{"compound": "LiInS2(11-20) slab", "space_group": "#160", "system": "3.8 Å slab", "experiment": "bulk LiInS2 (Pna21): band gap 3.57 eV (298 K)", "method": "HSE06@PBE", "calculated band gap [eV]": 4.00}
{"compound": "Cd2PI", "space_group": "#156", "method": "revTPSS", "calculated band gap [eV]": 0.26}
{"compound": "ZnCdSn2O6", "space_group": "#8", "method": "HSE06@PBE", "calculated band gap [eV]": 2.36}
{"compound": "PbS", "system": "(001) surface slab, about 15 Å thick, with zinc in place of the outermost lead", "method": "DFT-HSE06", "remark": "doubtful: so small a gap may close between the k-points", "calculated band gap [eV]": 0.07}